[r2SCAN+rVV10] (101)-oriented alpha-cristobalite SiO2 with a silanol number of 4.9 OH/nm2 (all single silanols), reaction O-H* + SnEt4 → O-SnEt3* + C2H6 (first ligand exchange), 1.63 nm² cell: computed thin-slab band gap including surface states before the reaction = 6.71 eV, computed thin-slab band gap including surface states at the transition state = 5.34 eV, computed HOMO–LUMO gap of the thin slab after reaction (including surface states, any gaseous by-product removed) = 5.23 eV